Relaxed structures from a DFT study of these cases:
- an O vacancy near the interface of amorphous HfO2 on amorphous InGaZn4O7
- an O vacancy with added NH near the interface of amorphous HfO2 on amorphous InGaZn4O7

They can include metastable forms and reference structures, such as a clean host or a free molecule. Learned potentials proposed many of the starting structures, and made any amorphous part.

A periodic cell (Ga11HHf40In11NO156Zn44, charge +6), relaxed in r2SCAN:
264
Lattice="11 0 0 0 11 0 0 0 26.5684" pbc="T T T"
O 4.396 8.626 0.071
O 2.974 6.359 0.538
O 10.99 7.068 0.615
In 1.449 2.541 0.904
O 6.745 8.981 0.959
O 9.725 9.468 0.959
Zn 0.123 10.803 1.131
Zn 7.325 7.14 1.234
O 1.906 9.992 1.183
O 6.177 5.573 1.283
O 1.21 4.508 1.423
Zn 2.858 8.34 1.372
Zn 5.914 1.825 1.477
O 5.176 0.009 1.56
In 7.974 10.501 1.65
Zn 4.387 5.918 1.926
O 10.824 1.562 2.041
Zn 3.306 0.044 2.124
Zn 10.178 7.848 2.259
O 7.75 1.423 2.383
O 2.597 1.82 2.494
O 5.317 3.312 2.524
Zn 5.499 9.127 2.568
O 8.873 4.105 2.664
Zn 6.901 4.363 2.68
Ga 9.264 2.345 2.805
O 4.184 7.76 2.774
O 8.413 7.234 2.85
Zn 1.424 5.143 3.192
O 3.405 5.393 3.572
O 7.026 9.91 3.62
Zn 0.952 1.81 3.746
In 3.703 3.192 3.747
O 0.075 6.459 3.684
O 10.255 9.125 3.945
O 3.982 10.499 3.965
In 9.033 5.647 4.145
Zn 5.771 0.221 4.368
O 1.683 3.499 4.43
O 9.933 1.83 4.526
Ga 3.599 7.034 4.507
O 2.164 8.311 4.526
Zn 8.194 8.629 4.479
O 7.072 4.837 4.605
Zn 10.124 10.897 4.705
Ga 0.393 7.898 4.801
O 5.021 2.024 5.012
O 1.261 0.25 5.085
Ga 2.721 9.981 5.136
Zn 6.369 3.314 5.451
O 5.017 7.349 5.64
O 8.245 7.138 5.717
Zn 1.008 4.617 5.913
O 10.023 4.889 5.894
Zn 6.495 6.118 6.025
Zn 9.537 2.998 6.109
O 8.905 10.362 6.125
O 2.326 6.025 6.245
O 5.993 10.799 6.4
Ga 1.182 1.27 6.648
O 0.088 7.874 6.609
Zn 5.374 8.932 6.672
Zn 4.672 1.271 6.755
O 7.744 2.364 6.75
Ga 7.678 0.453 6.924
O 0.412 2.886 6.944
O 5.402 4.48 6.878
O 3.254 9.412 6.854
Zn 3.713 5.224 7.312
In 9.461 6.478 7.333
Zn 10.167 9.492 7.337
O 2.864 1.069 7.396
Zn 1.993 7.588 7.502
O 0.241 0.119 7.771
O 7.692 5.412 8.08
O 6.372 8.248 8.306
In 6.623 3.574 8.39
Ga 2.63 10.374 8.406
O 5.244 1.963 8.527
Zn 0.629 3.78 8.704
O 3.556 6.801 8.741
O 7.754 0.203 8.755
O 2.605 4.021 8.791
O 10.737 5.511 8.761
O 9.422 8.305 8.765
O 1.594 8.911 8.959
Zn 3.336 2.262 9.169
Zn 4.626 8.294 9.307
Zn 5.828 0.431 9.53
Ga 0.26 0.833 9.478
O 4.247 10.188 9.51
In 6.689 6.381 9.601
O 2.076 0.703 9.831
In 7.722 9.241 9.76
O 10.732 2.507 9.902
O 5.324 4.83 10.144
In 3.26 5.41 10.249
In 10.953 8.79 10.252
Zn 8.284 1.326 10.381
O 7.335 3.043 10.425
Ga 10.225 5.793 10.455
O 10.22 10.736 10.472
O 6.031 8.007 10.816
O 8.398 6.064 10.912
O 4.057 1.959 11.116
O 6.96 10.888 11.105
O 0.498 6.996 11.219
Zn 5.553 3.24 11.37
In 3.396 10.907 11.356
O 8.901 8.746 11.515
Zn 8.347 4.216 11.634
O 10.374 4.49 11.802
Zn 10.795 2.592 11.866
O 2.293 4.496 11.947
O 1.704 9.754 11.917
O 3.747 6.891 12.031
O 9.106 1.54 12.234
Zn 9.236 10.53 12.182
Zn 2.139 7.949 12.263
Zn 2.684 2.627 12.353
Ga 5.199 7.998 12.47
Zn 8.306 7.261 12.56
O 4.656 9.834 12.699
Zn 0.485 5.774 12.855
Zn 6.433 10.721 12.941
Zn 3.651 5.262 13.105
O 0.989 1.788 13.231
O 5.001 3.895 13.253
Zn 0.814 10.753 13.279
O 8.043 4.072 13.548
O 6.466 6.989 13.456
O 6.519 1.542 13.712
Ga 8.245 2.238 13.739
O 3.469 1.345 13.799
O 10.15 9.901 13.848
O 9.78 6.575 13.851
O 1.582 7.267 13.978
Zn 6.397 4.967 14.132
Zn 10.873 8.16 14.446
O 7.067 9.537 14.422
O 0.834 4.586 14.554
Zn 4.019 10.276 14.677
Hf 4.984 2.232 14.826
O 4.302 8.309 14.76
O 9.139 1.31 15.031
O 2.826 5.314 15.006
O 1.898 10.54 15.047
Hf 1.835 1.583 15.218
N 1.649 4.78 15.419
Hf 8.739 10.241 15.397
Hf 6.25 7.88 15.513
Hf 8.992 5.851 15.58
O 3.157 2.906 15.826
H 10.887 3.326 15.775
O 7.012 5.967 15.818
Hf 2.728 7.418 15.835
O 4.959 0.553 15.994
O 5.495 3.852 15.978
O 8.677 7.987 15.993
O 0.192 2.491 16.144
O 8.505 3.93 16.208
O 0.806 8.037 16.284
O 10.293 9.929 16.611
O 4.668 6.707 16.68
O 7.76 0.356 16.762
Hf 8.998 2.096 17.048
Hf 3.666 4.518 17.035
O 6.076 8.99 17.143
Hf 1.312 10.041 17.067
O 10.059 6.042 17.225
O 3.014 8.929 17.167
O 1.79 0.965 17.283
Hf 6.841 4.466 17.53
Hf 10.143 8.026 17.65
O 2.491 6.101 17.653
Hf 6.021 0.06 17.768
O 10.229 3.526 18.21
O 10.177 0.968 18.301
O 7.463 2.733 18.299
Hf 4.517 8.015 18.359
Hf 0.789 2.347 18.506
O 2.494 3.612 18.508
O 5.011 4.415 18.486
O 7.782 5.779 18.654
O 0.41 9.425 18.78
O 4.765 9.915 18.947
O 5.034 1.456 19.034
O 8.773 8.719 18.972
O 7.469 0.259 19.28
Hf 9.634 5.157 19.332
O 0.285 6.981 19.37
Hf 1.915 5.69 19.682
Hf 9.366 10.685 19.704
O 5.721 7.43 19.865
O 3.073 7.609 19.871
Hf 4.229 3.11 19.968
O 0.811 1.884 20.418
O 0.349 4.551 20.387
Hf 7.636 7.81 20.445
O 8.817 3.747 20.537
Hf 1.118 8.665 20.53
Hf 4.391 0.004 20.56
Hf 7.353 2.032 20.556
O 2.427 10.249 20.574
O 3.118 4.529 20.839
O 9.186 1.288 20.933
O 9.019 6.496 20.926
O 5.895 3.507 20.963
O 10.893 10.264 21.131
O 3.371 1.651 21.19
O 8.295 9.538 21.401
O 6.134 0.6 21.466
Hf 10.396 2.956 21.587
Hf 4.459 7.463 21.694
Hf 1.636 0.633 21.929
O 2.161 6.579 21.872
O 4.723 9.532 21.856
O 10.955 7.941 22.177
O 6.557 7.897 22.292
O 4.906 5.66 22.401
O 7.497 2.525 22.682
Hf 9.683 6.322 22.838
Hf 6.527 10.087 22.78
O 10.883 1.206 22.9
O 1.439 3.356 22.869
Hf 2.961 4.66 22.889
Hf 6.348 4.164 22.955
O 10.027 4.367 23.049
Hf 9.911 9.928 22.96
O 1.607 9.726 23.09
O 7.756 5.699 23.243
O 3.691 7.862 23.543
O 4.481 3.423 23.569
Hf 1.569 7.693 23.554
O 8.273 10.901 23.593
O 8.92 8.123 23.79
O 2.32 1.018 23.867
O 5.72 0.593 24.249
Hf 7.052 7.249 24.372
O 2.419 5.795 24.539
Hf 0.604 2.372 24.557
O 10.957 6.708 24.567
O 6.172 9.031 24.589
Hf 7.673 1.546 24.67
O 10.729 9.725 24.827
Hf 4.052 1.914 24.916
O 7.26 3.694 24.935
Zn 9.199 4.028 24.917
O 9.556 2.071 24.959
O 5.58 6.069 25.138
Hf 1.879 10.389 25.213
Hf 3.915 7.172 25.443
O 1.998 8.343 25.447
O 2.426 2.958 25.642
O 0.027 4.08 25.636
O 3.682 0.078 25.823
Hf 9.93 8.137 25.814
O 8.228 7.079 26.023
O 0.813 0.901 26.101
Hf 5.572 10.255 26.157
O 7.327 0.417 26.347
O 5.261 2.59 26.322
Zn 6.011 4.408 26.296
Hf 1.121 5.647 26.315

A periodic cell (Ga11HHf40In11NO156Zn44, charge +4, net moment 2 μB), relaxed in r2SCAN:
264
Lattice="11 0 0 0 11 0 0 0 26.5684" pbc="T T T"
O 4.436 8.63 0.044
O 2.984 6.391 0.551
O 10.996 7.071 0.611
In 1.458 2.55 0.888
O 6.781 9.005 0.922
O 9.748 9.48 0.951
Zn 0.15 10.813 1.115
Zn 7.342 7.156 1.203
O 6.19 5.583 1.277
Zn 2.87 8.361 1.314
O 1.915 10.005 1.272
O 1.248 4.52 1.431
O 5.177 0.019 1.533
Zn 5.9 1.842 1.465
In 7.997 10.536 1.606
Zn 4.394 5.928 1.913
O 10.834 1.582 2.038
Zn 3.32 0.064 2.15
O 7.763 1.455 2.343
Zn 10.189 7.868 2.257
O 2.602 1.848 2.502
O 5.318 3.328 2.538
Zn 5.535 9.171 2.506
O 8.87 4.125 2.692
Zn 6.898 4.385 2.695
O 4.231 7.8 2.74
Ga 9.273 2.365 2.802
O 8.417 7.251 2.839
Zn 1.432 5.166 3.204
O 3.416 5.443 3.592
O 7.045 9.944 3.598
Zn 0.961 1.83 3.749
O 0.077 6.472 3.696
In 3.703 3.22 3.762
O 10.274 9.136 3.955
O 3.98 10.516 3.99
In 9.018 5.678 4.165
Zn 5.77 0.21 4.393
O 1.684 3.526 4.445
Ga 3.68 7.116 4.446
O 9.938 1.846 4.526
Zn 8.192 8.653 4.473
O 7.049 4.866 4.625
O 2.191 8.313 4.566
Zn 10.127 10.91 4.712
Ga 0.409 7.903 4.818
O 5.011 2.034 5.022
O 1.265 0.273 5.106
Ga 2.724 10 5.17
Zn 6.349 3.337 5.47
O 8.24 7.166 5.718
O 5.024 7.377 5.664
O 9.989 4.901 5.913
Zn 0.976 4.613 5.951
Zn 9.521 3.005 6.119
Zn 6.492 6.13 6.089
O 8.887 10.391 6.119
O 2.24 5.993 6.387
O 5.98 10.811 6.41
O 0.063 7.891 6.615
Ga 1.17 1.283 6.678
Zn 4.654 1.285 6.769
O 7.728 2.388 6.756
Zn 5.331 8.947 6.752
Ga 7.661 0.476 6.937
O 5.352 4.478 6.886
O 3.265 9.457 6.888
O 0.393 2.899 6.973
Zn 10.144 9.51 7.34
O 2.848 1.093 7.436
Zn 3.686 5.239 7.379
In 9.436 6.499 7.361
Zn 1.946 7.559 7.577
O 0.196 0.147 7.776
O 7.607 5.486 8.062
In 6.587 3.614 8.419
O 6.321 8.276 8.377
O 5.236 1.98 8.527
Ga 2.628 10.377 8.461
O 9.384 8.321 8.748
O 7.728 0.223 8.76
Zn 0.599 3.797 8.75
O 10.643 5.489 8.814
O 3.545 6.815 8.812
O 2.568 4.036 8.902
O 1.543 8.927 8.954
Zn 3.311 2.267 9.196
Zn 4.603 8.299 9.448
Ga 0.235 0.831 9.496
Zn 5.786 0.466 9.571
O 4.215 10.199 9.581
In 6.68 6.403 9.683
In 7.685 9.27 9.767
O 2.043 0.691 9.863
O 10.707 2.502 9.938
O 5.334 4.805 10.111
In 3.285 5.419 10.338
In 10.903 8.784 10.265
Zn 8.296 1.322 10.402
O 7.367 3.052 10.44
Ga 10.208 5.793 10.536
O 10.156 10.74 10.451
O 6 7.997 10.928
O 8.373 6.014 10.967
O 4.053 1.963 11.082
O 6.929 10.913 11.103
O 0.488 6.988 11.209
Zn 5.577 3.215 11.357
O 8.87 8.731 11.474
In 3.359 10.932 11.451
Zn 8.374 4.174 11.709
Zn 10.806 2.543 11.909
O 10.416 4.467 11.859
O 1.655 9.728 11.905
O 3.716 6.863 12.014
O 2.329 4.509 12.091
Zn 2.093 7.911 12.192
Zn 9.206 10.505 12.189
O 9.108 1.522 12.281
Zn 2.724 2.648 12.398
Zn 8.203 7.307 12.587
Ga 5.118 7.971 12.629
O 4.606 9.824 12.763
Zn 0.695 5.557 12.889
Zn 6.398 10.694 12.934
O 1.001 1.741 13.248
O 5.109 3.833 13.187
Zn 3.728 5.268 13.268
Zn 0.794 10.712 13.313
O 6.42 6.923 13.501
O 3.512 1.362 13.701
O 8.199 4.036 13.653
O 6.594 1.491 13.757
Ga 8.314 2.181 13.849
O 10.117 9.87 13.819
O 9.553 6.664 13.871
O 1.496 7.139 13.868
Zn 6.42 4.935 14.165
O 7.118 9.498 14.297
Zn 10.78 8.076 14.36
Hf 5.025 2.23 14.772
O 4.327 8.155 14.755
Zn 4.053 10.085 14.824
O 0.34 4.71 14.859
O 1.929 10.47 14.997
O 3.599 5.599 15.101
O 9.226 1.339 15.162
Hf 1.939 1.526 15.204
Hf 9.22 5.333 15.367
Hf 8.707 10.284 15.373
Hf 6.467 7.803 15.566
O 3.201 2.932 15.726
H 10.932 3.119 15.702
O 7.344 5.917 15.69
Hf 2.597 7.254 15.661
N 1.108 5.132 15.8
O 5.607 3.817 15.926
O 4.806 0.544 15.957
O 0.383 2.413 16.168
O 0.687 7.984 16.191
O 8.423 8.316 16.177
O 8.393 3.727 16.273
O 7.538 0.409 16.615
O 10.297 9.965 16.551
Hf 3.731 4.541 16.84
O 5.404 6.526 17.035
O 2.996 8.828 17.026
O 5.861 9.062 17.007
Hf 1.317 9.96 16.997
O 9.816 6.048 17.131
O 1.875 0.866 17.283
Hf 8.753 2.012 17.284
Hf 6.794 4.753 17.505
Hf 9.992 8.045 17.51
O 2.839 6.263 17.621
Hf 5.867 0.018 17.688
O 10.215 3.512 18.2
O 10.181 0.937 18.298
Hf 4.471 7.902 18.255
Hf 0.793 2.31 18.385
O 2.381 3.747 18.41
O 4.991 4.31 18.414
O 7.383 2.966 18.462
O 0.364 9.364 18.714
O 7.764 5.94 18.829
O 4.926 1.4 18.967
O 8.74 8.735 18.973
O 4.756 9.827 18.968
O 7.555 0.44 19.088
O 0.29 6.867 19.24
Hf 9.671 5.176 19.296
Hf 1.952 5.618 19.561
Hf 9.354 10.673 19.703
Hf 4.234 3.103 19.894
O 5.64 7.42 19.875
O 2.994 7.57 19.874
O 0.837 1.89 20.352
O 0.354 4.581 20.406
Hf 7.613 7.697 20.35
Hf 1.104 8.614 20.418
Hf 7.383 2.101 20.512
Hf 4.385 10.973 20.527
O 8.844 3.785 20.566
O 2.413 10.193 20.558
O 3.127 4.518 20.793
O 9.195 1.3 20.919
O 9.092 6.513 20.933
O 5.846 3.483 20.967
O 10.903 10.249 21.101
O 3.368 1.621 21.166
O 6.188 0.553 21.344
O 8.287 9.525 21.358
Hf 10.445 2.97 21.535
Hf 4.435 7.464 21.658
Hf 1.639 0.626 21.869
O 4.724 9.529 21.865
O 2.246 6.543 21.953
O 0.023 7.915 22.136
O 6.581 7.879 22.25
O 4.925 5.67 22.385
O 7.476 2.524 22.671
Hf 6.574 10.057 22.679
Hf 9.722 6.293 22.812
O 10.911 1.228 22.863
O 1.461 3.389 22.856
Hf 6.343 4.166 22.943
Hf 2.975 4.691 22.854
Hf 9.923 9.903 22.918
O 10.059 4.339 23.065
O 1.606 9.75 23.113
O 7.785 5.683 23.226
Hf 1.603 7.707 23.545
O 4.495 3.446 23.579
O 3.721 7.891 23.562
O 8.295 10.893 23.551
O 8.958 8.105 23.748
O 2.328 1.047 23.833
O 5.724 0.625 24.226
Hf 7.073 7.257 24.315
Hf 0.617 2.396 24.518
O 6.229 9.057 24.542
Hf 7.69 1.54 24.611
O 2.452 5.793 24.567
O 10.992 6.716 24.561
O 10.716 9.735 24.809
Hf 4.058 1.92 24.889
O 9.57 2.071 24.933
O 7.262 3.686 24.933
Zn 9.202 4.022 24.906
O 5.613 6.083 25.125
Hf 1.875 10.413 25.151
Hf 3.939 7.167 25.427
O 2.011 8.373 25.454
O 2.423 2.963 25.629
O 0.029 4.086 25.655
O 3.683 0.071 25.791
Hf 9.952 8.136 25.789
O 8.241 7.098 25.991
O 0.822 0.907 26.084
Hf 5.587 10.269 26.096
O 7.328 0.436 26.314
O 5.221 2.616 26.335
Zn 6.018 4.412 26.281
Hf 1.137 5.651 26.308

A periodic cell (Ga11HHf40In11NO156Zn44, charge +5, net moment 1 μB), relaxed in r2SCAN:
264
Lattice="11 0 0 0 11 0 0 0 26.5684" pbc="T T T"
O 4.408 8.625 0.056
O 2.98 6.373 0.54
O 10.993 7.067 0.609
In 1.455 2.54 0.897
O 6.758 8.989 0.943
O 9.735 9.47 0.952
Zn 0.137 10.802 1.122
Zn 7.328 7.144 1.224
O 1.911 9.99 1.221
O 6.183 5.572 1.281
O 1.229 4.511 1.424
Zn 2.866 8.343 1.35
O 5.175 0.012 1.545
Zn 5.905 1.831 1.476
In 7.985 10.514 1.63
Zn 4.389 5.916 1.918
O 10.828 1.569 2.036
Zn 3.309 0.048 2.135
Zn 10.183 7.854 2.256
O 7.755 1.436 2.361
O 2.598 1.828 2.499
O 5.309 3.319 2.528
Zn 5.514 9.148 2.544
O 8.867 4.112 2.679
Zn 6.894 4.368 2.692
Ga 9.266 2.352 2.803
O 8.414 7.243 2.844
O 4.209 7.773 2.759
Zn 1.424 5.152 3.197
O 3.407 5.415 3.583
O 7.035 9.927 3.608
Zn 0.953 1.818 3.746
O 0.074 6.465 3.686
In 3.7 3.204 3.758
O 10.266 9.13 3.945
O 3.982 10.5 3.972
In 9.019 5.662 4.153
Zn 5.769 0.215 4.382
O 1.68 3.512 4.434
O 9.934 1.835 4.525
Ga 3.642 7.07 4.479
O 2.178 8.307 4.546
Zn 8.193 8.644 4.478
O 7.055 4.848 4.619
Zn 10.126 10.9 4.709
Ga 0.4 7.899 4.807
O 5.014 2.025 5.016
O 1.263 0.258 5.091
Ga 2.724 9.988 5.151
Zn 6.357 3.322 5.467
O 8.239 7.152 5.713
O 5.022 7.36 5.654
Zn 0.99 4.618 5.93
O 10.003 4.894 5.897
Zn 9.527 3.001 6.115
Zn 6.49 6.116 6.069
O 8.892 10.37 6.118
O 2.283 6.007 6.323
O 5.986 10.805 6.405
O 0.071 7.883 6.609
Ga 1.172 1.276 6.657
Zn 5.352 8.938 6.713
Zn 4.662 1.277 6.763
O 7.734 2.374 6.754
Ga 7.67 0.463 6.93
O 5.359 4.468 6.884
O 3.266 9.436 6.867
O 0.405 2.896 6.952
In 9.443 6.491 7.339
Zn 10.153 9.5 7.34
O 2.852 1.083 7.409
Zn 3.687 5.225 7.374
Zn 1.967 7.568 7.543
O 0.205 0.14 7.765
O 7.631 5.455 8.051
O 6.344 8.267 8.345
In 6.587 3.596 8.41
Ga 2.634 10.379 8.427
O 5.232 1.963 8.532
Zn 0.62 3.79 8.721
O 7.744 0.208 8.757
O 10.691 5.501 8.765
O 3.544 6.806 8.798
O 9.404 8.314 8.762
O 2.587 4.038 8.871
O 1.567 8.926 8.943
Zn 3.322 2.269 9.187
Zn 4.609 8.299 9.381
Zn 5.815 0.44 9.546
Ga 0.246 0.835 9.479
O 4.231 10.198 9.542
In 6.673 6.398 9.631
O 2.059 0.7 9.837
In 7.707 9.25 9.776
O 10.715 2.507 9.904
O 5.326 4.819 10.125
In 3.271 5.421 10.334
In 10.937 8.792 10.259
Zn 8.281 1.331 10.378
O 7.334 3.05 10.424
Ga 10.217 5.799 10.469
O 10.202 10.739 10.467
O 8.388 6.059 10.913
O 6.016 8.007 10.872
O 4.035 1.982 11.11
O 6.95 10.895 11.106
O 0.5 6.993 11.196
Zn 5.556 3.243 11.385
In 3.381 10.937 11.396
O 8.896 8.746 11.51
Zn 8.346 4.215 11.647
O 10.377 4.486 11.807
Zn 10.791 2.583 11.869
O 1.69 9.744 11.903
O 3.748 6.862 12.039
O 2.262 4.531 12.052
O 9.096 1.541 12.23
Zn 2.144 7.94 12.228
Zn 9.229 10.532 12.186
Zn 2.697 2.667 12.39
Zn 8.288 7.27 12.57
Ga 5.172 7.984 12.55
O 4.64 9.843 12.713
Zn 0.537 5.725 12.852
Zn 6.427 10.706 12.947
O 0.971 1.78 13.23
O 5.005 3.87 13.223
Zn 3.61 5.279 13.27
Zn 0.811 10.745 13.276
O 6.481 6.965 13.478
O 8.056 4.07 13.561
O 6.519 1.532 13.703
Ga 8.237 2.231 13.742
O 3.459 1.347 13.759
O 9.763 6.582 13.818
O 10.149 9.887 13.836
O 1.572 7.213 13.918
Zn 6.377 4.952 14.118
Zn 10.877 8.135 14.41
O 7.076 9.53 14.407
O 4.332 8.252 14.707
Zn 4.032 10.22 14.709
Hf 4.975 2.226 14.804
O 0.67 4.625 14.766
O 9.137 1.295 15.02
O 1.915 10.528 15.013
O 3.226 5.443 15.12
Hf 1.843 1.58 15.201
Hf 8.736 10.231 15.387
Hf 9.009 5.812 15.539
Hf 6.281 7.843 15.559
H 10.848 3.216 15.722
N 1.262 5.114 15.667
O 3.144 2.905 15.797
O 7.049 5.92 15.807
Hf 2.727 7.32 15.759
O 4.942 0.534 15.97
O 5.539 3.8 15.972
O 8.66 7.97 15.988
O 0.179 2.421 16.146
O 8.541 3.905 16.203
O 0.811 8.016 16.242
O 10.3 9.913 16.59
O 7.754 0.358 16.75
O 4.831 6.751 16.735
Hf 3.677 4.533 16.949
Hf 8.998 2.078 17.05
Hf 1.345 10.005 17.017
O 3.038 8.909 17.105
O 6.092 9.018 17.144
O 10.055 6.027 17.205
O 1.808 0.935 17.267
Hf 6.848 4.479 17.527
Hf 10.152 8.016 17.613
Hf 6.008 0.038 17.742
O 2.652 6.175 17.744
O 10.256 3.519 18.209
O 10.178 0.955 18.299
O 7.485 2.748 18.309
Hf 4.458 7.983 18.34
Hf 0.811 2.327 18.477
O 2.467 3.639 18.478
O 5.027 4.389 18.451
O 7.79 5.798 18.669
O 0.436 9.407 18.742
O 4.746 9.904 18.936
O 5.044 1.446 19.022
O 8.791 8.71 18.954
O 7.469 0.255 19.261
Hf 9.658 5.156 19.312
O 0.292 6.958 19.343
Hf 1.934 5.676 19.692
Hf 9.358 10.679 19.686
Hf 4.242 3.114 19.917
O 5.705 7.427 19.857
O 3.05 7.624 19.944
O 0.813 1.891 20.403
O 0.343 4.561 20.408
Hf 7.636 7.785 20.396
Hf 4.398 0.001 20.541
Hf 7.357 2.032 20.526
O 8.821 3.749 20.528
Hf 1.119 8.67 20.492
O 2.426 10.255 20.566
O 3.144 4.513 20.83
O 9.184 1.284 20.92
O 5.895 3.5 20.949
O 9.027 6.493 20.916
O 10.895 10.266 21.106
O 3.373 1.651 21.16
O 6.147 0.594 21.45
O 8.296 9.521 21.381
Hf 10.394 2.956 21.567
Hf 4.492 7.469 21.685
Hf 1.644 0.645 21.902
O 2.129 6.492 21.913
O 4.728 9.537 21.858
O 10.967 7.943 22.158
O 6.568 7.888 22.271
O 4.916 5.66 22.403
O 7.504 2.521 22.671
Hf 6.546 10.078 22.748
Hf 9.693 6.313 22.816
O 10.89 1.2 22.889
O 1.447 3.35 22.865
Hf 6.35 4.156 22.936
Hf 2.959 4.663 22.876
Hf 9.925 9.922 22.935
O 10.034 4.358 23.049
O 1.602 9.727 23.084
O 7.766 5.691 23.236
Hf 1.573 7.683 23.538
O 3.688 7.858 23.529
O 4.495 3.419 23.566
O 8.285 10.894 23.575
O 2.33 1.022 23.848
O 8.932 8.113 23.775
O 5.727 0.597 24.243
Hf 7.064 7.245 24.356
Hf 0.609 2.372 24.543
Hf 7.683 1.541 24.645
O 2.433 5.788 24.555
O 10.966 6.705 24.558
O 6.183 9.03 24.568
O 10.727 9.725 24.815
Hf 4.059 1.913 24.904
O 7.263 3.687 24.928
Zn 9.202 4.025 24.905
O 9.563 2.07 24.95
O 5.591 6.077 25.141
Hf 1.879 10.391 25.173
Hf 3.92 7.171 25.428
O 2.002 8.348 25.436
O 2.428 2.953 25.636
O 0.031 4.078 25.639
O 3.682 0.069 25.804
Hf 9.939 8.134 25.799
O 8.233 7.083 26.015
O 0.822 0.895 26.09
Hf 5.578 10.257 26.133
O 7.332 0.417 26.33
O 5.249 2.596 26.327
Zn 6.017 4.407 26.285
Hf 1.129 5.645 26.311
